Computed values

r2SCAN+rVV10 run on otherwise H-terminated Si(110), band of the Si-H stretch of SiH bonded to Ge and two Si (one mode per cell) at the reacting site before the step SiH4(g) → SiH3* + H* (at two bonded surface atoms (bare Ge and bare Ge)), 1.3 nm² surface cell finished: ν̃_harm = 2129 1/cm, ν_anh (Morse estimate) = 2048 1/cm, harmonic wavenumber after deuteration (H → D) = 1531 1/cm
r2SCAN+rVV10 run on hydroxylated (001) surface of monoclinic HfO2 with 7.6 bridging OH groups per nm², gain peak (mostly the O-H stretch of hydrogen-bonded OH bonded to two Hf; the higher in wavenumber of 2 such) in the infrared difference spectrum (after less before, reacting groups only, field normal to the surface, 20 cm-1 line width) of the step O-H* + SiMe3(NMe2) → O-SiMe3* + HNMe2, 1.1 nm² surface cell (remark: such values missed their lab check in r2SCAN+rVV10; the product may have lower forms) finished: ν̃_harm = 3340 1/cm
r²SCAN run on wurtzite GaN (P63mc), fluorine-boron pair (F(N)–B(Ga)), charge +2, Cs symmetry, local vibrational mode: the 9th highest of 9, in a phonon gap (remark: its lab check passed, but had no case like this) finished: ν_harm = 413 1/cm, harmonic LVM frequency for ¹⁰B instead of ¹¹B at the defect B site = 416 1/cm
PBEsol at r2SCAN's lattice run on alpha-quartz SiO2, potassium-carbon pair (K(i)–C(O)), charge -1, C1 symmetry, local vibrational mode: the only one, in a phonon gap (remark: its lab check passed, but had no case like this) finished: ν_harm = 1012 1/cm
HSE06 at r2SCAN's lattice run on 4H-SiC, oxygen-silicon pair (O(i)–Si(C)), 4H polytype, charge 0, C1 symmetry, local vibrational mode: the 3rd highest of 3 found about its light atoms, an asymmetric Si-Si-Si stretch, in a phonon gap (remark: its lab check passed, but had no case like this; the structure changed as it relaxed) finished: ν_harm = 674 1/cm
r2SCAN+rVV10 run on β-Si3N4(0001) with 6.0 NH2/nm² and 6.0 NH/nm², band of the N-H stretch of NH bonded to two Si (one mode per cell) at the reacting site before the step N-HfCl3* + NH3 → N-HfCl2(NH2)* + HCl (earlier: HfCl4 binds at N-H and loses Cl as HCl), 1.5 nm² surface cell (remark: such values missed their lab check in r2SCAN+rVV10) finished: ν̃_harm = 3493 1/cm, ν_anh (Morse estimate) = 3328 1/cm, harmonic wavenumber after deuteration (H → D) = 2553 1/cm
HSE06 at r2SCAN's lattice run on InGaZnO4 (P2/m), Si on Ga's site next to a vacancy of Zn, Ga and Zn ordered in rows, charge -1, C1 symmetry, local vibrational mode: the 2nd highest of 4, mainly a stretch of O-Si (remark: its lab check passed, but had no case like this) finished: ν_harm = 882 1/cm
GGA-PBEsol run on amorphous Al2O3 with 7.2 OH/nm², band of the Si-O stretch of O bonded to Al and Si (mixed with the Al-O stretch of O bonded to Al and Si; one mode per cell) at the reacting site after the step O-H* + SiMe3(NMe2) → O-SiMe3* + HNMe2, 1.1 nm² surface cell (remark: such values missed their lab check in r2SCAN+rVV10; one small patch, and a learned potential made the glass; the product may have lower forms) finished: ν̃_harm = 1072 1/cm
rev-vdW-DF2 run on clean (0001) surface of ruthenium, band of the umbrella of CH3 bonded to C (one mode per cell) at the reacting site before the step Et* + H* → C2H6 (earlier: C2H6 dissociates at a bond to H), 1.0 nm² surface cell (remark: such values missed their lab check in r2SCAN+rVV10) finished: ν̃_harm = 1344 1/cm
r2SCAN+rVV10 run on germanium (100)-(2×1) surface with one OH group and one hydrogen atom per dimer and the groups lined up on one side of the row, band of the symmetric C-H stretch of CH2 bonded to C and N (2 modes per cell) at the reacting site after the step O-H* + Hf(NEtMe)4 → O-Hf(NEtMe)3* + HNEtMe, 1.3 nm² surface cell (remark: the product may have lower forms) finished: mean harmonic wavenumber weighted by IR intensity = 2917 1/cm, ν_anh (Morse estimate) = 2779 1/cm, harmonic wavenumber after deuteration (H → D) = 2120 1/cm